First-principles data

Compound, Symmetry, Case, Functional, Remark, Result
Ta2Mo, P-3m1, "neutral Mo vacancy, 36-atom cell", TASK, -, density of states within about 0.4 eV of the Fermi energy 0.953 states/eV per atom
MgTaPd6, P4/mmm, "In substituting for Mg, 1 in 4", HISS, -, density of states within about 0.4 eV of the Fermi energy 0.152 states/eV per atom
Ca2Y2Au3, R-3m, -, GGA-PBEsol, -, density of states within about 0.4 eV of the Fermi energy 0.718 states/eV per atom
tetragonal HfZrTi2N4, P4mm, "Nb substitutional on Ti (Nb_{Ti}) (site 2 of 2), site fraction 1/8", TM, -, density of states within about 0.4 eV of the Fermi energy 0.388 states/eV per atom
tetragonal RhCo4Ga5, P4/mmm, "neutral Ga vacancy (V_{Ga}) (site 3 of 3), 40-atom host supercell", r²SCAN, doubtful, density of states within about 0.4 eV of the Fermi energy 0.435 states/eV per atom; spin polarization P close to the Fermi level 14.58 %; total spin magnetic moment of the cell 2.594 Bohr magnetons; highest spin moment of any atom 0.753 Bohr magnetons
hexagonal La3Ga, P6_3/mmc, -, HISS, -, density of states within about 0.4 eV of the Fermi energy 0.818 states/eV per atom
NiCu2Zn3, P4/mmm, -, LDA (VWN), -, density of states within about 0.4 eV of the Fermi energy 0.344 states/eV per atom
hexagonal Ti2MoC2Si, P-6m2, "neutral Ti vacancy (V_{Ti}) (3-fold site), 48-atom host supercell", GGA-PBEsol, -, density of states within about 0.4 eV of the Fermi energy 0.419 states/eV per atom
CaYPd4Al2, P-6m2, -, GGA-PBEsol, -, density of states within about 0.4 eV of the Fermi energy 0.506 states/eV per atom
tetragonal ZrIrGa5, P4/mmm, -, r2SCAN+SOC, -, density of states within about 0.4 eV of the Fermi energy 0.344 states/eV per atom
monoclinic HfNb3C2N2, Cm, "neutral C vacancy (V_{C}) (next to 2 Hf and 4 Nb), 32-atom host supercell", GGA-PBEsol, -, density of states within about 0.4 eV of the Fermi energy 0.397 states/eV per atom
monoclinic Zr4S5SeTe2, Pm, "As substitutional on S (As_{S}) (site 5 of 5), site fraction 1/15", r2SCAN+D3(BJ), -, density of states within about 0.4 eV of the Fermi energy 0.147 states/eV per atom
SrLa2AlO, P4/mmm, -, r²SCAN, -, density of states within about 0.4 eV of the Fermi energy 0.480 states/eV per atom
cubic Bi5S8, F-43m, "neutral Bi vacancy (V_{Bi}) (6-fold site), 26-atom host supercell", HSE, -, density of states within about 0.4 eV of the Fermi energy 0.421 states/eV per atom
rhombohedral TiCrC, R3m, -, r²SCAN, -, density of states within about 0.4 eV of the Fermi energy 0.822 states/eV per atom
rhombohedral Ca2PdAl3, R-3m, -, HLE17, -, density of states within about 0.4 eV of the Fermi energy 0.499 states/eV per atom
BaAlGe, P63/mmc, "La substituting for Ba (site 1 of 2), 1 in 16", HSE, -, density of states within about 0.4 eV of the Fermi energy 0.379 states/eV per atom
trigonal LuPtSn, P31m, "neutral Lu vacancy (V_{Lu}), 27-atom host supercell", r2SCAN+D3(BJ)-ATM+SOC, -, density of states within about 0.4 eV of the Fermi energy 0.417 states/eV per atom
Co2Pt3NiCuAu, P-1, -, HSE, -, density of states within about 0.4 eV of the Fermi energy 0.297 states/eV per atom; spin polarization P close to the Fermi level -19.13 %; highest spin moment of any atom 2.277 Bohr magnetons
orthorhombic Pt3Ge2, Cmcm, -, HSE, -, density of states within about 0.4 eV of the Fermi energy 0.301 states/eV per atom
trigonal Nb3Mo9S6AsSe17, P31m, -, r2SCAN+D3(BJ), -, density of states within about 0.4 eV of the Fermi energy 0.319 states/eV per atom
monoclinic Ta2V2CrRh, Pm, -, HSE, -, "density of states within about 0.4 eV of the Fermi energy 0.452 states/eV per atom; E_mix (ref. V4CrRh and Ta4CrRh, both Cmmm) 36.39 meV per atom"
cubic ZnIn2, Fm-3m, "Sn substitutional on In (Sn_{In}), site fraction 1/16", r2SCAN+SOC, doubtful, density of states within about 0.4 eV of the Fermi energy 0.299 states/eV per atom
trigonal TiVMo2N4, P3m1, "Mn substitutional on vanadium (Mn_{V}), site fraction 1/4", HSE12s, "doubtful: the cells may differ in a second way, such as a distortion that only some of them made, so their differences needn't come from the stated change", density of states within about 0.4 eV of the Fermi energy 0.310 states/eV per atom